DFT results

| crystal | space group | system | method | remark | mean electron effective mass [m_e] |
|---|---|---|---|---|---|
| Sr4HfTiZr2O12 | P4/m | - | DFT-PBEsol | - | 0.74 |
| rhombohedral AgBiO2 | R-3m, No. 166 | - | DFT-PBEsol | - | 0.41 |
| tetragonal O8Pb5Sn | P42212, No. 94 | - | DFT-PBEsol | - | 0.36 |
| rhombohedral ordered K0.5Rb1.5SeBr3Cl3 | R3m, No. 160 | - | PBE+D3(BJ) | doubtful | 0.46 |
| monoclinic ordered Hf0.5Zr0.5SSe | P2/m, No. 10 | - | PBE+D3(BJ) | - | 0.40 |
| Ge2SeTe | Pmc21 | - | optB88-vdW | - | 0.24 |
| triclinic AgC2LiMgO6 | P1, No. 1 | - | DFT-PBE | - | 0.91 |
| Ge2SnN4 | R3m | - | DFT-PBEsol | - | 0.15 |
| monoclinic ordered HgAl1.5In0.5Se4 | C2, No. 5 | - | DFT-PBEsol | - | 0.14 |
| ferroelectric LiO3Ta | - | - | DFT-r2SCAN | doubtful | 1.03 |
| LiZnSb | F-43m | - | DFT-PBEsol | - | 0.06 |
| cubic BaLiO6ReSr | F-43m, No. 216 | - | DFT-PBE | - | 0.98 |
| PtZnO2 | P4/nmm | sheet, 2 layers | rev-vdW-DF2 | doubtful: the result may have an error that comes from the set-up or the analysis | 0.15 |
| monoclinic InN6Sc5 | C2/m, No. 12 | - | DFT-PBE | - | 0.34 |
| monoclinic AlIn3N6Sc2 | Cm, No. 8 | - | DFT-r2SCAN | - | 0.21 |
| orthorhombic BN2Sc | Pmc21, No. 26 | - | DFT-r2SCAN | - | 1.02 |
| monoclinic ordered Mg0.2Zn0.2Cd0.6O | Cm, No. 8 | - | DFT-PBEsol | doubtful: the gap is so narrow that the bands may be inverted | 0.07 |
| monoclinic ordered Cd0.5Zn0.5ClBr | Cm, No. 8 | sheet, 1-layer slab | PBE+D3(BJ) | - | 0.40 |
| trigonal Al3GaIn2P6 | P31m, No. 157 | - | PBE+D3(BJ) | doubtful | 0.35 |
| monoclinic ordered In0.25Ga0.75Se | P21/m, No. 11 | - | r²SCAN+D4 | - | 0.14 |
| trigonal Hg3Mg3SSe5 | P31m, No. 157 | - | DFT-PBEsol | - | 0.05 |
| MgCd4HgS6 | Cm | - | AM05 | - | 0.14 |
| monoclinic Ga3In2N6Sc | Cm, No. 8 | - | PW91 | - | 0.14 |
| monoclinic ordered GaSe0.25S0.75 | Cm, No. 8 | - | r²SCAN+D3(BJ) | doubtful | 0.24 |
| cubic Cs2NbO6Sb | Fm-3m, No. 225 | - | rSCAN | - | 0.33 |
| monoclinic ordered Na0.5Li1.5CO3 | C2/m, No. 12 | - | DFT-PBEsol | - | 0.79 |
| rhombohedral ordered In0.5Ga0.5Se0.5Te0.5 | R3m, No. 160 | sheet, layer count 2 | PBE+D3 | doubtful: the gap is so narrow that the bands may be inverted | 0.13 |
| rhombohedral Be3S2Se2Zn | R3m, No. 160 | - | PBE+U | - | 0.38 |
| monoclinic ordered W0.5Mo0.5Te2 | Cm, No. 8 | - | PBE+D3(BJ) | doubtful | 0.46 |
| rhombohedral B2O3 | R-3c, No. 167 | sheet, layer count 3 | rev-vdW-DF2 | - | 0.58 |
| monoclinic ordered Sn0.5Si0.5O2 | P2, No. 3 | - | DFT-r2SCAN | - | 0.55 |
| tetragonal CeO4Sn | I41/amd, No. 141 | - | DFT-PBE | doubtful | 8.87 |